DFT results

crystal & symmetry & functional & result \\
\hline
tetragonal MgV3Ru4 & P4/mmm, no. 123 & r²SCAN & V-3d N(E_F) per eV per V atom 1.12; Ru-4d N(E_F) per eV per Ru atom 0.35 \\
Zr3Co8Zn & R3m & r²SCAN & volume 13.5 Å³/atom \\
orthorhombic Ca2Pt5Be4 & Fmmm, no. 69 & r²SCAN & V_zz at the Ca nucleus 2.29 ×10²¹ V/m²; asymmetry parameter η of the Ca EFG tensor 0.79; modulus of the calcium nuclear quadrupole coupling e²Qq/h 2.25 MHz; highest Ca NQR frequency 0.451 MHz; V_zz at the Be nucleus -0.47 ×10²¹ V/m²; asymmetry parameter η of the Be EFG tensor 0.74 \\
monoclinic MnSc3O7 & P21, no. 4 & r2SCAN+U & hole effective mass along the b axis 1.6 m_0; hole effective mass along a direction 9° from [101] 6.1 m_0; hole effective mass along a direction 7° from [10−1] 14 m_0 \\
triclinic Li3Cr2TiO6 & P-1, no. 2 & HSE06 & highest Cr on-site moment magnitude within atom-centered spheres 2.43 Bohr magnetons; highest Ti on-site moment magnitude within atom-centered spheres 0.65 Bohr magnetons \\
MnZrSe3 & P21/m & r2SCAN+rVV10 & formation energy per atom -1.27 eV/atom \\
tetragonal Ag4OF2 & I4/mmm, no. 139 & r²SCAN & real part of the dielectric function at 633 nm 7.0; ε_2 at 633 nm 1.9 \\
monoclinic K2NbI4Br2 & C2/m, no. 12 & r2SCAN+rVV10 & total magnetic moment per atom 0.00 Bohr magnetons per atom \\